Calculated properties

| compound | theory | nearest-neighbour Al_ads–Cu_surf distance [Å] | shortest adsorbate-surface Al-Al bond length [Å] | nearest-neighbour H_ads–Al_surf distance [Å] | nearest-neighbour I_ads–Al_surf distance [Å] | d(Al–C) in the adsorbate [Å] | d(C–H) in the adsorbate [Å] |
|---|---|---|---|---|---|---|---|
| AlH(CH3)I adsorbed on Al/Cu-terminated η2-CuAl(001) (axes b < c < a) | rev-vdW-DF2 | 2.38 | 2.73 | 1.75 | 2.81 | 1.96 | 1.10 |